Calculated properties

According to B3LYP-D4/C-PCM with 12 explicit outer waters, [Pb(HPO4)(H2O)5] dissolved in water (pentagonal pyramidal, singlet, ligand bound by 1 phosphoryl O, protonated at phosphoryl O; ligand, in any protonation state: phosphate) has a mean bond length from Pb to the ligand's phosphoryl O of 2.337 Å, a mean bond length from Pb to water of 2.729 Å, a number of hydrogen bonds donated to the outer waters of 7 and a number of hydrogen bonds accepted from the outer waters of 9.